{"compound": "4H-SiC(0001):OH, with a 1:1 ratio of OH to top-layer Si atoms", "system": "ordered monolayer of the silanetriol C12H25F3O3Si (O-H* + R-Si(OH)3 → O-Si(OH)2R* + H2O, R = 12,12,12-trifluorododecyl), 4.07 molecules/nm², 1 per cell", "method": "optB88-vdW on rev-vdW-DF2 geometries", "remark": "this kind of calculation missed its lab check; on the hexagonally stacked one of this polytype's two terraces; such changes were mostly too negative; the silanes aren't cross-linked; the uncoated slab has two close forms, which differ in work function", "WF shift vs. uncoated substrate (flat-band vacuum-level step) [eV]": 2.43}
{"compound": "hydroxylated wurtzite ZnO(0001), with 5.6 bridging OH per nm²", "system": "ordered monolayer of the aminosilane C14H16F17NSi (O-H* + R-SiMe2(NMe2) → O-SiMe2R* + HNMe2, R = 1H,1H,2H,2H-perfluorodecyl), 2.77 molecules per nm², 1 per cell", "method": "rev-vdW-DF2", "remark": "this kind of calculation missed its lab check; the polar slab has an unscreened field; such changes were mostly too negative", "WF shift vs. uncoated substrate (flat-band vacuum-level step) [eV]": 1.84}
{"compound": "clean Rh(111) single-crystal surface", "system": "ordered monolayer of the phosphonic acid C18H39O3P (R-PO(OH)2 → RPO3H* + ½ H2, R = octadecyl), 4.6 molecules/nm², 2 per cell", "method": "optB88-vdW on rev-vdW-DF2 geometries", "remark": "this kind of calculation missed its lab check; such changes were mostly too negative; noisy by about 0.05 eV", "work-function modification Δϕ due to the coating [eV]": -1.48}
{"compound": "clean Ir(111) single-crystal surface", "system": "ordered monolayer of the sulfonic acid C4H10O3S (R-SO3H → RSO3* + ½ H2, R = butyl), 4.49 molecules/nm², 2 per cell", "method": "r2SCAN+rVV10 on rev-vdW-DF2 geometries", "remark": "this kind of calculation missed its lab check; such changes were mostly too negative", "work-function modification Δϕ due to the coating [eV]": -1.64}
{"compound": "clean Co(0001) single-crystal surface", "system": "ordered monolayer of the carboxylic acid C7HF5O2 (R-COOH → RCOO* + ½ H2, R = pentafluorophenyl), 3.17 molecules/nm², 2 per cell", "method": "BEEF-vdW on rev-vdW-DF2 geometries", "remark": "this kind of calculation missed its lab check; such changes were mostly too negative", "work-function modification Δϕ due to the coating [eV]": 0.27}
{"compound": "clean Pt(111) single-crystal surface", "system": "ordered monolayer of the carboxylic acid C3H6O2 (R-COOH → RCOO* + ½ H2, R = ethyl), 3.75 molecules/nm², 1 per cell", "method": "optB88-vdW on rev-vdW-DF2 geometries", "remark": "this kind of calculation missed its lab check; such changes were mostly too negative; noisy by about 0.05 eV", "work-function modification Δϕ due to the coating [eV]": -1.87}
{"compound": "bare TiN(100)", "system": "ordered monolayer of the carboxylic acid C7H5F9O2 (R-COOH → RCOO* + ½ H2, R = 1H,1H,2H,2H-perfluorohexyl), 3.74 molecules per nm², 2 per cell", "method": "r2SCAN+rVV10 on rev-vdW-DF2 geometries", "remark": "this kind of calculation missed its lab check; such changes were mostly too negative", "work-function modification Δϕ due to the coating [eV]": 2.26}
{"compound": "bare rutile GeO2(110)", "system": "ordered monolayer of the carboxylic acid C9H18O2 (R-COOH → RCOO* + H*, R = octyl, H* on a surface anion), 4.2 molecules/nm², 3 per cell", "method": "rev-vdW-DF2", "remark": "this kind of calculation missed its lab check; sensitive to the slab's thickness; such changes were mostly too negative; protons moved, so the layer isn't quite the equation's product", "WF shift vs. uncoated substrate (flat-band vacuum-level step) [eV]": -2.49}
{"compound": "bare hexagonal La2O3(0001)", "system": "ordered monolayer of the amine C6H7N (R-NH2 → RNH2*, R = phenyl), 3.74 molecules/nm², 2 per cell", "method": "rev-vdW-DF2", "remark": "this kind of calculation missed its lab check; such changes were mostly too negative", "WF shift vs. uncoated substrate (flat-band vacuum-level step) [eV]": -0.52}
{"compound": "bare (101) surface of anatase TiO2", "system": "ordered monolayer of the sulfonic acid C10H5F17O3S (R-SO3H → RSO3* + H*, R = 1H,1H,2H,2H-perfluorodecyl, H* on a surface anion), 2.58 molecules/nm², 1 per cell", "method": "r2SCAN+rVV10 on rev-vdW-DF2 geometries", "remark": "this kind of calculation missed its lab check; such changes were mostly too negative", "WF shift vs. uncoated substrate (flat-band vacuum-level step) [eV]": 0.10}
{"compound": "pristine AlN(10-10)", "system": "ordered monolayer of the sulfonic acid C8H18O3S (R-SO3H → RSO3* + H*, R = octyl, H* on a surface anion), 3.24 molecules/nm², 1 per cell", "method": "rev-vdW-DF2", "remark": "this kind of calculation missed its lab check; such changes were mostly too negative", "WF shift vs. uncoated substrate (flat-band vacuum-level step) [eV]": -0.75}
{"compound": "clean Ag(111) single-crystal surface", "system": "ordered monolayer of the thiol C12H23F3S (R-SH → RS* + ½ H2, R = 12,12,12-trifluorododecyl), 3.47 molecules/nm², 1 per cell", "method": "r2SCAN+rVV10 on rev-vdW-DF2 geometries", "remark": "this kind of calculation missed its lab check; without the metal adatoms that real thiolates bind; such changes were mostly too negative", "work-function modification Δϕ due to the coating [eV]": 0.50}
{"compound": "pristine GaN(10-10)", "system": "ordered monolayer of the amine C6H7N (R-NH2 → RNH2*, R = phenyl), 4.06 molecules/nm², 2 per cell", "method": "r2SCAN+rVV10 on rev-vdW-DF2 geometries", "remark": "this kind of calculation missed its lab check; such changes were mostly too negative; protons moved, so the layer isn't quite the equation's product", "WF shift vs. uncoated substrate (flat-band vacuum-level step) [eV]": -0.72}
{"compound": "bare WC(0001), ending in W", "system": "ordered monolayer of the phosphonic acid C10H6F17O3P (R-PO(OH)2 → RPO3H* + ½ H2, R = 1H,1H,2H,2H-perfluorodecyl), 2.73 molecules/nm², 1 per cell", "method": "rev-vdW-DF2", "remark": "this kind of calculation missed its lab check; such changes were mostly too negative", "work-function modification Δϕ due to the coating [eV]": -0.55}
{"compound": "clean Au(111) single-crystal surface", "system": "ordered monolayer of the amine C8H19N (R-NH2 → RNH2*, R = octyl), 4.58 molecules/nm², 1 per cell", "method": "BEEF-vdW on rev-vdW-DF2 geometries", "remark": "this kind of calculation missed its lab check; such changes were mostly too negative; without the herringbone reconstruction", "work-function modification Δϕ due to the coating [eV]": -2.65}
{"compound": "clean (-111) surface of monoclinic HfO2", "system": "ordered monolayer of the phosphonic acid C7H9O3P (R-PO(OH)2 → RPO3H* + H*, R = benzyl, H* on a surface anion), 4.58 molecules/nm², 2 per cell", "method": "rev-vdW-DF2", "remark": "this kind of calculation missed its lab check; such changes were mostly too negative; a proton has passed between the heads, so the equation gives their average form", "WF shift vs. uncoated substrate (flat-band vacuum-level step) [eV]": -1.19}